First-principles data

| Compound | Space group | System | Theory | Distance from sulfur to the furthest atom in its first coordination sphere [Å] | Perpendicular strain ε⊥ along the (001) normal [%] |
|---|---|---|---|---|---|
| PbS2Sn | Amm2 | biaxial ε∥ = -0.5%, (001) plane | r²SCAN+rVV10 | 2.907 | 0.251 |